Simulation summary

Calculations on a (101)-oriented surface of Zr3Si (space group P4_2/n) with r²SCAN+rVV10 yield a work function φ of 3.60 eV.